First-principles data

| Formula | Symmetry | Case | Theory | Result |
|---|---|---|---|---|
| Sc3HfN4 | Cmmm, #65 | - | r2SCAN+rVV10, for the best-conducting or the mean polarisation | photon energy at which transitions between bands give an ε2 of 1 for the best-conducting or the mean polarisation 0.55 eV; energy of the lowest plasmon for the best-conducting or the mean polarisation 1.87 eV |
| K3VO4 | Pnma, #62 | - | r2SCAN+U | density 2.66 g/cm³; energy above competing phases -147 meV/atom |
| Sn2P2Se6 | R-3 | temperature: 600, bands: hse06, carriers: holes, doping: 19 | perturbation theory (r2SCAN) | electronic permittivity, as AMSET was given it 9.7 |
| HfCu | P4/nmm, #129 | - | r2SCAN, Reuss's bound at 300 K | Reuss bulk modulus at 300 K by r2SCAN 130.5 GPa |
| CdGa2SnN4 | Pmn2_1, #31 | - | r²SCAN | density 6.65 g/cm³; energy above competing phases 99 meV/atom; cohesive energy 3.88 eV/atom |
| PtTe4 | C2/m, #12 | - | r2SCAN+rVV10 | width of the hyperbolic range of photon energy 0.00 eV; chroma C* 2; lightness L* 92; redness a* 0.00; yellowness b* 2; least plasma energy over polarisations 5.76 eV |
| Be2GeS4 | I-42m | - | r²SCAN | density 2.95 g/cm³; energy above competing phases 37 meV/atom; cohesive energy 4.16 eV/atom |
| ScAlSe3 | R3m, #160 | temperature: 300 | Boltzmann equation in PET-MAD, on a structure that the potential relaxed and DFT didn't | mean lattice thermal conductivity at 300 K by the Boltzmann equation in a learned potential 11.50 W/(m K); lattice thermal conductivity in its best direction at 300 K by the Boltzmann equation in a learned potential 16.16 W/(m K); lattice thermal conductivity in its worst direction at 300 K by the Boltzmann equation in a learned potential 2.16 W/(m K); ratio of the best direction's lattice thermal conductivity to the worst's at 300 K by the Boltzmann equation in a learned potential 7.50; mean lattice thermal conductivity with one isotope of each element at 300 K by the Boltzmann equation in a learned potential 12.06 W/(m K); mean width of the phonons, as a share of their frequency, at 300 K by the Boltzmann equation in a learned potential 0.90 % |
| LiGaGe2N4 | Pmn2_1, #31 | temperature: 300 | Boltzmann equation in PET-MAD, on a structure that the potential relaxed and DFT didn't | mean lattice thermal conductivity at 300 K by the Boltzmann equation in a learned potential 63.09 W/(m K); lattice thermal conductivity in its best direction at 300 K by the Boltzmann equation in a learned potential 68.86 W/(m K); lattice thermal conductivity in its worst direction at 300 K by the Boltzmann equation in a learned potential 52.13 W/(m K); ratio of the best direction's lattice thermal conductivity to the worst's at 300 K by the Boltzmann equation in a learned potential 1.32; mean lattice thermal conductivity with one isotope of each element at 300 K by the Boltzmann equation in a learned potential 69.76 W/(m K); mean width of the phonons, as a share of their frequency, at 300 K by the Boltzmann equation in a learned potential 0.33 % |
| Ba2OSe | P3_121, #152 | - | r2SCAN+rVV10 | density 4.65 g/cm³; energy above competing phases 117 meV/atom; cohesive energy 5.00 eV/atom |
| ScMn4Co8Ga3 | Pm-3m, #221 | - | r²SCAN | formation energy -0.18 eV per atom |
| TlGe2BO6 | I4_1/a, #88 | - | r²SCAN | formation energy -1.86 eV per atom |
| ZnGeAs2 | P-4m2 | - | r2SCAN+rVV10 | bulk modulus 73 GPa |
| ZnGeO3 | Pca2_1, #29 | - | HSE06 | theoretical band gap 3.77 eV |
| CdTeSe | P2_13, #198 | - | r2SCAN+rVV10 | magnetic moment 0.00 μB per atom |
| HoScPd | Pnma | - | r²SCAN | spin polarisation of the current, negative for the minority spin 0.00 %; lowest plasma frequency of any direction 1.80 eV; highest plasma frequency of any direction 2.79 eV; resistivity times mean free path 21.9 10⁻¹⁶ Ω m²; resistivity times mean free path, along the best axis 15.8 10⁻¹⁶ Ω m²; resistivity times mean free path, along the worst axis 31.3 10⁻¹⁶ Ω m² |
| Bi2Sn2TeS4 | P-3m1, #164 | - | HSE06+D3 | volume 25.5 Å³ per atom |
| TlAu3Ga2O6 | P63/mcm | - | r²SCAN | volume 13.3 Å³ per atom |
| OF2 (0 0 1) | Imm2, #44 | - | r2SCAN+rVV10 | surface energy 0.11 J/m² |
| Rb3C6F2 | P-3m1, #164 | - | r²SCAN | density 3.30 g/cm³; energy above competing phases 20 meV/atom; cohesive energy 5.58 eV/atom; states at Fermi level 0.17 per eV per atom |
| Zn10Si9As16Te4 | I-4, #82 | - | r2SCANh | formation energy -0.30 eV per atom |
| GeP3 | R-3m, #166 | - | r2SCAN+D4 | magnetic moment 0.00 μB per atom |
| Si3PON5 | Pc, #7 | - | r²SCAN | formation energy -1.31 eV per atom |
| 2H-LiNbSe2 | - | - | r2SCAN+rVV10 | magnetic moment 0.00 μB per atom |